Cl8Co2Np (space group C2/c)
functional: r²SCAN+U+rVV10
band center ε_3p − E_VBM of occupied Cl states: -2.25 eV